Compound, Case, Method, Remark, Shortest bond from adsorbate F to surface Ge [Å], Largest adsorption-induced change in Mo-F bond length [Å]
"MoF6 adsorbed on bare Ge(100), with buckled dimers (p(2×2))", "coverage 0.78 per nm², intact", r²SCAN+rVV10, "partly dissociated, with a bond stretched by over 18%; the gap nearly closes, so it's sensitive to the cell and method", 1.86, 0.365